DFT results

Q: What does rev-vdW-DF2 give for a single Ru_Si substitution 0.3 Å below the Si-terminated (021) surface of C49-TiSi$_{2}$ (axes a < c < b) (remark: the real surface would probably be partly covered by its own adatoms)?
A: The height of Ru above the clean surface's top atoms is -0.53 Å, the displacement of Ru from the lattice site is 0.68 Å, the distance from Ru to the nearest Si is 2.48 Å, the distance from Ru to the nearest Ti is 2.50 Å, the Bader charge of Ru is -0.81 e and the largest displacement of a host atom is 0.27 Å.